{"formula": "hafnium tantalum niobium carbide Hf2Ta3NbC6", "sg": "No. 2", "xc": "HSE06 hybrid DFT", "density of states within about 0.4 eV of the Fermi level [states/eV per atom]": 0.237}